Simulation summary

When a Hf atom (in C16H41HfN4; bonded to 4 N, and to O of the surface) of reacted Hf(NEt2)4 (turned into C16H41HfN4 (with H from the slab, on O)) on hydroxylated monoclinic HfO2(-111) surface (2.3 terminal OH/nm², 2.3 bridging OH/nm²) (0.57 nm⁻² coverage) is calculated with HSE06 ΔSCF on r2SCAN+rVV10 geometries (remark: not checked against measurements; other products may be lower; less sure for a transition metal in a compound), the core-level Hf 4f7/2 binding-energy shift (relative to Hf bonded to 4 N in gaseous Hf(NEt2)4) is 0.03 eV.